Relaxed structures from a DFT study of interstitial Na at the Si core of the 30° Shockley partial in SiC (F-43m)

They can include metastable forms and reference structures, such as a clean host or a free molecule. Learned potentials proposed many of the starting structures, and made any amorphous part.

The defect in the perfect supercell (C288NaSi288, charge +1), relaxed in r2SCAN:
577
Lattice="16.0065 -15.0911 0 16.0065 15.0911 0 0 0 12.3218" pbc="T T T"
C 16.008 -13.2 0
Si 17.786 -12.573 0
C 12.449 -10.688 0
C 17.784 -10.689 0
Si 14.228 -10.059 0
Si 19.56 -10.061 -0.001
C 8.893 -8.174 0
C 14.227 -8.175 0
C 19.559 -8.175 0
Si 10.672 -7.545 0
Si 16.004 -7.546 0
C 10.672 -5.66 0
C 16.005 -5.66 0
Si 7.118 -5.031 0
Si 12.45 -5.032 0
Si 17.78 -5.031 0
C 7.115 -3.145 0
C 12.45 -3.146 0
C 17.784 -3.145 0
Si 3.564 -2.513 -0.001
Si 8.894 -2.518 0
Si 14.229 -2.519 0
Si 19.56 -2.514 0
C 3.558 -0.628 0
C 8.893 -0.632 0
C 14.23 -0.633 0
C 19.563 -0.628 0
C 30.241 -0.615 -0.001
Si 0.007 0.009 -0.001
Si 5.337 -0.002 0
Si 10.672 -0.008 -0.001
Si 16.007 -0.004 0
Si 21.34 0.003 0
C 5.332 1.884 0
C 10.671 1.879 -0.001
C 16.008 1.883 -0.001
C 21.342 1.888 0
C 26.677 1.891 0
Si 7.109 2.505 0
Si 17.787 2.513 0
Si 23.119 2.52 0
Si 28.456 2.52 -0.001
C 7.104 4.392 -0.001
C 17.787 4.401 -0.001
C 23.12 4.404 0
Si 19.567 5.03 0
Si 24.899 5.033 0
C 19.567 6.917 -0.001
Si 21.347 7.547 0
C 21.346 9.432 0
C 17.792 11.95 -0.001
Si 15.119 -12.572 1.54
C 15.117 -10.688 1.54
C 20.45 -10.69 1.54
Si 11.56 -10.059 1.54
Si 16.895 -10.06 1.54
C 11.56 -8.174 1.54
C 16.894 -8.175 1.54
C 22.224 -8.176 1.54
Si 23.994 -7.55 1.54
Si 8.005 -7.545 1.54
Si 13.338 -7.546 1.54
Si 18.669 -7.546 1.54
C 8.005 -5.659 1.54
C 13.339 -5.66 1.54
C 18.67 -5.66 1.54
C 23.963 -5.657 1.54
Si 9.783 -5.032 1.54
Si 15.116 -5.032 1.54
Si 20.442 -5.029 1.54
Si 25.668 -4.945 1.54
C 4.449 -3.144 1.54
C 9.783 -3.146 1.54
C 15.118 -3.146 1.54
C 20.451 -3.144 1.54
C 25.772 -3.1 1.54
Si 6.228 -2.517 1.54
Si 11.561 -2.519 1.54
Si 16.895 -2.517 1.54
Si 22.225 -2.51 1.54
Si 27.566 -2.498 1.54
C 0.896 -0.62 1.54
C 6.224 -0.631 1.54
C 11.561 -0.633 1.54
C 16.896 -0.63 1.54
C 22.23 -0.626 1.54
C 27.567 -0.621 1.54
Si 2.674 0.004 1.54
Si 8.002 -0.008 1.54
Si 13.341 -0.009 1.54
Si 18.674 0 1.54
Si 24.005 0.01 1.54
Si 29.349 0.01 1.54
C 2.668 1.889 1.54
C 7.998 1.877 1.54
C 13.341 1.878 1.54
C 18.675 1.886 1.54
C 24.009 1.892 1.54
C 29.346 1.891 1.54
Si 4.445 2.514 1.54
Si 9.775 2.495 1.54
Si 15.12 2.505 1.54
Si 20.453 2.516 1.54
Si 25.787 2.521 1.54
C 9.77 4.38 1.54
C 15.121 4.394 1.54
C 20.453 4.402 1.54
C 25.788 4.404 1.54
Si 6.218 5.024 1.54
Si 11.561 4.962 1.54
Si 16.902 5.027 1.54
Si 22.232 5.032 1.54
C 11.56 6.813 1.541
C 16.904 6.916 1.54
C 22.233 6.918 1.54
Si 13.462 7.46 1.54
Si 18.686 7.546 1.54
Na 11.564 8.803 1.54
C 18.682 9.433 1.54
C 13.438 9.468 1.54
Si 15.182 10.084 1.54
Si 20.461 10.062 1.54
C 15.134 11.966 1.54
Si 16.913 12.589 1.54
C 16.008 -13.2 3.081
Si 17.786 -12.573 3.081
C 12.449 -10.688 3.08
C 17.784 -10.689 3.08
Si 14.228 -10.06 3.081
Si 19.56 -10.061 3.081
C 8.893 -8.174 3.08
C 14.227 -8.175 3.08
C 19.559 -8.175 3.08
Si 10.672 -7.545 3.08
Si 16.004 -7.546 3.08
Si 21.331 -7.546 3.083
C 10.672 -5.66 3.08
C 16.005 -5.66 3.08
C 21.328 -5.66 3.084
Si 7.118 -5.031 3.08
Si 12.45 -5.032 3.08
Si 17.78 -5.031 3.08
Si 23.093 -5.024 3.095
C 7.115 -3.145 3.081
C 12.45 -3.146 3.08
C 17.784 -3.145 3.08
C 23.115 -3.14 3.083
C 28.465 -3.1 3.094
Si 3.564 -2.513 3.081
Si 8.894 -2.518 3.081
Si 14.229 -2.519 3.08
Si 19.56 -2.514 3.081
Si 24.884 -2.49 3.094
C 3.558 -0.628 3.081
C 8.893 -0.632 3.081
C 14.23 -0.633 3.081
C 19.563 -0.628 3.08
C 24.895 -0.614 3.084
C 30.241 -0.615 3.081
Si 0.007 0.009 3.081
Si 5.337 -0.002 3.081
Si 10.672 -0.008 3.081
Si 16.007 -0.004 3.081
Si 21.34 0.003 3.081
Si 26.675 0.011 3.083
C 5.333 1.884 3.081
C 10.671 1.879 3.081
C 16.008 1.883 3.081
C 21.342 1.888 3.08
C 26.677 1.891 3.08
Si 7.109 2.505 3.081
Si 12.454 2.494 3.085
Si 17.787 2.513 3.081
Si 23.119 2.52 3.081
Si 28.456 2.52 3.081
C 7.104 4.392 3.081
C 12.457 4.38 3.09
C 17.787 4.401 3.081
C 23.12 4.404 3.08
Si 8.878 5.003 3.083
Si 14.24 5.002 3.09
Si 19.567 5.03 3.081
Si 24.899 5.033 3.08
C 8.854 6.895 3.094
C 14.262 6.894 3.105
C 19.567 6.917 3.081
Si 16.038 7.545 3.09
Si 21.347 7.547 3.081
C 16.03 9.433 3.09
C 21.346 9.432 3.081
Si 17.806 10.064 3.086
C 17.792 11.95 3.082
Si 14.249 12.6 3.083
Si 10.61 7.46 3.181
C 10.622 9.467 3.161
Si 12.511 10.148 3.182
Si 15.118 -12.573 4.621
C 15.117 -10.689 4.621
C 20.449 -10.691 4.621
Si 11.56 -10.059 4.621
Si 16.894 -10.06 4.621
C 11.56 -8.174 4.621
C 16.893 -8.175 4.621
C 22.217 -8.176 4.625
Si 8.006 -7.545 4.621
Si 13.338 -7.546 4.621
Si 18.669 -7.546 4.621
Si 23.984 -7.546 4.637
C 8.005 -5.659 4.621
C 13.338 -5.66 4.62
C 18.668 -5.66 4.622
C 23.989 -5.657 4.632
Si 9.784 -5.032 4.621
Si 15.115 -5.032 4.62
Si 20.44 -5.029 4.624
C 4.45 -3.143 4.622
C 9.783 -3.145 4.621
C 15.118 -3.146 4.62
C 20.449 -3.143 4.621
C 25.779 -3.124 4.632
Si 6.229 -2.515 4.621
Si 11.561 -2.519 4.621
Si 16.894 -2.517 4.62
Si 22.223 -2.509 4.625
Si 27.558 -2.49 4.637
C 0.891 -0.627 4.621
C 6.226 -0.629 4.621
C 11.562 -0.633 4.622
C 16.896 -0.63 4.62
C 22.229 -0.625 4.622
C 27.564 -0.614 4.625
Si 2.671 0.002 4.621
Si 8.004 -0.004 4.621
Si 13.341 -0.01 4.622
Si 18.673 0 4.62
Si 24.004 0.012 4.625
Si 29.347 0.009 4.623
C 2.667 1.887 4.621
C 8.003 1.884 4.621
C 13.343 1.876 4.625
C 18.675 1.886 4.62
C 24.008 1.893 4.622
C 29.345 1.89 4.621
Si 4.445 2.514 4.621
Si 9.781 2.505 4.622
Si 15.122 2.504 4.624
Si 20.453 2.516 4.62
Si 25.787 2.521 4.621
C 9.781 4.395 4.622
C 15.125 4.391 4.628
C 20.454 4.402 4.621
C 25.788 4.404 4.621
Si 6.218 5.026 4.623
Si 11.565 5.002 4.632
Si 16.904 5.026 4.623
Si 22.232 5.033 4.62
C 16.909 6.914 4.628
C 22.233 6.918 4.621
Si 13.348 7.54 4.629
Si 18.687 7.545 4.625
C 18.686 9.432 4.625
Si 15.146 10.066 4.631
Si 20.463 10.062 4.623
C 15.123 11.951 4.622
Si 16.905 12.581 4.622
Si 25.755 -5.006 4.667
C 11.568 6.894 4.655
C 13.364 9.434 4.655
C 16.006 -13.205 6.161
Si 17.785 -12.576 6.161
C 12.449 -10.688 6.161
C 17.783 -10.69 6.161
Si 14.227 -10.06 6.161
Si 19.559 -10.062 6.162
C 8.893 -8.173 6.161
C 14.227 -8.175 6.161
C 19.557 -8.175 6.162
Si 10.672 -7.545 6.161
Si 16.003 -7.546 6.161
Si 21.329 -7.545 6.164
C 10.672 -5.66 6.161
C 16.004 -5.661 6.161
C 21.33 -5.658 6.164
Si 7.119 -5.03 6.161
Si 12.45 -5.032 6.161
Si 17.779 -5.031 6.161
Si 23.101 -5.025 6.168
C 7.116 -3.144 6.161
C 12.451 -3.146 6.161
C 17.783 -3.145 6.161
C 23.114 -3.139 6.163
C 28.455 -3.14 6.163
Si 3.562 -2.514 6.162
Si 8.895 -2.517 6.161
Si 14.229 -2.52 6.161
Si 19.558 -2.513 6.161
Si 24.888 -2.498 6.169
C 3.558 -0.628 6.161
C 8.894 -0.63 6.161
C 14.231 -0.634 6.162
C 19.562 -0.628 6.161
C 24.894 -0.617 6.164
C 30.234 -0.627 6.161
Si 0.002 0.003 6.161
Si 5.337 0 6.161
Si 10.672 -0.005 6.161
Si 16.008 -0.005 6.162
Si 21.338 0.004 6.161
Si 26.673 0.012 6.165
C 5.335 1.887 6.161
C 10.673 1.883 6.162
C 16.01 1.882 6.163
C 21.341 1.889 6.161
C 26.676 1.893 6.162
Si 7.113 2.513 6.161
Si 12.454 2.502 6.164
Si 17.788 2.512 6.161
Si 23.118 2.522 6.161
Si 28.456 2.52 6.162
C 7.113 4.401 6.161
C 12.456 4.39 6.167
C 17.789 4.399 6.162
C 23.12 4.405 6.161
Si 8.89 5.026 6.163
Si 14.234 5.022 6.164
Si 19.568 5.03 6.162
Si 24.899 5.034 6.161
C 8.888 6.917 6.164
C 14.234 6.913 6.163
C 19.57 6.916 6.163
Si 10.665 7.545 6.18
Si 16.017 7.544 6.164
Si 21.348 7.546 6.162
C 10.669 9.434 6.173
C 16.02 9.431 6.167
C 21.348 9.432 6.162
Si 12.448 10.067 6.18
Si 17.799 10.062 6.164
C 17.789 11.947 6.162
Si 14.231 12.581 6.162
Si 15.117 -12.575 7.701
C 15.116 -10.69 7.701
C 20.451 -10.69 7.701
Si 11.56 -10.059 7.701
Si 16.893 -10.061 7.701
C 11.56 -8.174 7.701
C 16.892 -8.176 7.701
C 22.226 -8.174 7.701
Si 8.006 -7.545 7.701
Si 13.338 -7.546 7.701
Si 18.666 -7.546 7.701
Si 24 -7.544 7.701
C 8.006 -5.659 7.701
C 13.338 -5.661 7.701
C 18.667 -5.66 7.701
C 24.002 -5.656 7.701
Si 9.784 -5.031 7.701
Si 15.115 -5.033 7.701
Si 20.439 -5.028 7.701
Si 25.779 -5.023 7.701
C 4.449 -3.144 7.701
C 9.783 -3.145 7.701
C 15.118 -3.147 7.701
C 20.448 -3.142 7.701
C 25.783 -3.137 7.701
Si 6.228 -2.515 7.701
Si 11.562 -2.519 7.701
Si 16.894 -2.517 7.701
Si 22.222 -2.509 7.701
Si 27.562 -2.506 7.701
C 0.89 -0.629 7.701
C 6.226 -0.628 7.701
C 11.562 -0.632 7.701
C 16.897 -0.631 7.701
C 22.228 -0.624 7.701
C 27.565 -0.623 7.701
Si 2.67 0.001 7.701
Si 8.005 -0.002 7.701
Si 13.342 -0.008 7.701
Si 18.673 0 7.701
Si 24.003 0.012 7.701
Si 29.345 0.004 7.701
C 2.667 1.886 7.701
C 8.004 1.886 7.701
C 13.344 1.878 7.701
C 18.676 1.886 7.701
C 24.007 1.894 7.701
C 29.345 1.888 7.701
Si 4.446 2.514 7.701
Si 9.782 2.51 7.701
Si 15.121 2.508 7.701
Si 20.453 2.516 7.701
Si 25.786 2.523 7.701
C 9.783 4.4 7.701
C 15.122 4.398 7.701
C 20.455 4.402 7.701
C 25.787 4.405 7.701
Si 6.221 5.029 7.701
Si 11.562 5.021 7.701
Si 16.902 5.027 7.701
Si 22.233 5.033 7.701
C 11.564 6.913 7.701
C 16.901 6.914 7.701
C 22.235 6.918 7.701
Si 13.343 7.543 7.701
Si 18.683 7.545 7.701
C 13.345 9.431 7.701
C 18.683 9.431 7.701
Si 15.126 10.063 7.701
Si 20.462 10.062 7.701
C 15.119 11.947 7.701
Si 16.901 12.578 7.701
C 16.006 -13.204 9.241
Si 17.785 -12.576 9.241
C 12.449 -10.688 9.241
C 17.783 -10.69 9.241
Si 14.227 -10.06 9.241
Si 19.559 -10.062 9.241
C 8.893 -8.173 9.242
C 14.227 -8.175 9.242
C 19.557 -8.175 9.24
Si 10.672 -7.545 9.242
Si 16.003 -7.546 9.241
Si 21.329 -7.545 9.238
C 10.672 -5.66 9.242
C 16.004 -5.661 9.242
C 21.33 -5.658 9.238
Si 7.119 -5.03 9.241
Si 12.45 -5.032 9.241
Si 17.778 -5.031 9.241
Si 23.101 -5.025 9.234
C 7.116 -3.144 9.241
C 12.451 -3.146 9.241
C 17.783 -3.145 9.242
C 23.114 -3.139 9.239
C 28.455 -3.139 9.238
Si 3.562 -2.514 9.241
Si 8.895 -2.517 9.241
Si 14.229 -2.52 9.241
Si 19.558 -2.513 9.241
Si 24.888 -2.498 9.233
C 3.558 -0.628 9.241
C 8.894 -0.63 9.241
C 14.231 -0.634 9.241
C 19.562 -0.628 9.242
C 24.894 -0.617 9.238
C 30.235 -0.627 9.241
Si 0.002 0.003 9.241
Si 5.337 0 9.241
Si 10.672 -0.005 9.241
Si 16.008 -0.005 9.241
Si 21.338 0.004 9.241
Si 26.673 0.012 9.238
C 5.335 1.887 9.241
C 10.673 1.883 9.24
C 16.01 1.882 9.239
C 21.341 1.889 9.242
C 26.676 1.893 9.24
Si 7.113 2.512 9.241
Si 12.454 2.502 9.238
Si 17.788 2.512 9.241
Si 23.118 2.522 9.241
Si 28.456 2.52 9.241
C 7.113 4.401 9.241
C 12.456 4.39 9.235
C 17.789 4.399 9.24
C 23.12 4.405 9.242
Si 8.889 5.026 9.24
Si 14.234 5.022 9.238
Si 19.568 5.03 9.241
Si 24.899 5.034 9.242
C 8.888 6.917 9.239
C 14.234 6.913 9.239
C 19.57 6.916 9.24
Si 10.665 7.545 9.222
Si 16.017 7.544 9.238
Si 21.348 7.546 9.241
C 10.668 9.434 9.228
C 16.02 9.431 9.235
C 21.348 9.432 9.241
Si 12.448 10.067 9.222
Si 17.799 10.062 9.239
C 17.789 11.947 9.241
Si 14.231 12.581 9.239
Si 25.754 -5.006 10.735
C 11.568 6.894 10.746
C 13.364 9.433 10.746
Si 15.118 -12.573 10.781
C 15.117 -10.689 10.781
C 20.449 -10.691 10.781
Si 11.56 -10.059 10.781
Si 16.894 -10.06 10.781
C 11.56 -8.174 10.782
C 16.893 -8.175 10.781
C 22.217 -8.176 10.777
Si 8.005 -7.545 10.782
Si 13.338 -7.546 10.782
Si 18.668 -7.546 10.781
Si 23.984 -7.546 10.765
C 8.005 -5.659 10.781
C 13.338 -5.66 10.782
C 18.668 -5.66 10.78
C 23.989 -5.657 10.771
Si 9.784 -5.032 10.781
Si 15.115 -5.032 10.782
Si 20.44 -5.029 10.778
C 4.45 -3.143 10.781
C 9.783 -3.145 10.781
C 15.118 -3.146 10.782
C 20.449 -3.143 10.781
C 25.779 -3.124 10.77
Si 6.229 -2.515 10.781
Si 11.561 -2.519 10.781
Si 16.894 -2.517 10.782
Si 22.223 -2.509 10.778
Si 27.558 -2.49 10.765
C 0.891 -0.626 10.781
C 6.226 -0.629 10.781
C 11.562 -0.633 10.781
C 16.896 -0.63 10.782
C 22.229 -0.625 10.781
C 27.564 -0.614 10.777
Si 2.671 0.002 10.781
Si 8.004 -0.004 10.781
Si 13.341 -0.01 10.78
Si 18.673 0 10.782
Si 24.004 0.012 10.778
Si 29.347 0.009 10.779
C 2.667 1.887 10.781
C 8.003 1.884 10.781
C 13.343 1.876 10.777
C 18.675 1.886 10.782
C 24.008 1.893 10.78
C 29.345 1.89 10.781
Si 4.445 2.514 10.781
Si 9.781 2.505 10.78
Si 15.122 2.504 10.778
Si 20.453 2.517 10.782
Si 25.787 2.521 10.781
C 9.781 4.395 10.78
C 15.125 4.391 10.774
C 20.454 4.402 10.782
C 25.788 4.404 10.782
Si 6.218 5.026 10.78
Si 11.566 5.002 10.77
Si 16.903 5.026 10.778
Si 22.232 5.033 10.782
C 16.909 6.914 10.774
C 22.233 6.918 10.781
Si 13.348 7.54 10.773
Si 18.687 7.545 10.778
C 18.686 9.432 10.778
Si 15.146 10.066 10.77
Si 20.463 10.062 10.78
C 15.124 11.951 10.78
Si 16.905 12.581 10.78
Si 10.61 7.46 12.221
C 10.622 9.467 12.242
Si 12.511 10.148 12.22
Si 21.331 -7.547 12.32
C 21.328 -5.66 12.318
Si 23.093 -5.024 12.308
C 23.115 -3.14 12.319
C 28.465 -3.099 12.308
Si 24.884 -2.49 12.307
C 24.895 -0.614 12.318
Si 26.675 0.011 12.32
Si 12.454 2.494 12.316
C 12.457 4.38 12.312
Si 8.878 5.003 12.319
Si 14.24 5.002 12.312
C 8.854 6.895 12.308
C 14.262 6.894 12.297
Si 16.038 7.545 12.312
C 16.03 9.433 12.313
Si 17.806 10.064 12.317
Si 14.249 12.6 12.319
